{"compound": "Au₄CuAl", "space_group": "No. 65", "method": "GGA-PBEsol", "lowest optical-branch frequency at the BZ center (negative for an imaginary mode) [cm-1]": 66.83, "electron-phonon coupling parameter": 0.400, "average distance an electron travels between collisions at 300 K [nm]": 11.76}
{"compound": "ordered Ge₀.₅Si₁.₅C₃", "space_group": "No. 8", "system": "under an applied pressure of 15 GPa", "method": "HSEsol", "calculated VBM–CBM gap [eV]": 0.0}
{"compound": "Ti3Ru4Ta", "space_group": "Pmmm", "method": "GGA-PBEsol", "Debye temperature from elastic constants [K]": 448.6}
{"compound": "Mg₂CuSn", "space_group": "No. 123", "system": "in the Mg₂AuSn lattice", "method": "DFT-LDA", "remark": "doubtful", "mean magnitude of the group velocity on the Fermi surface [10⁵ m/s]": 9.903}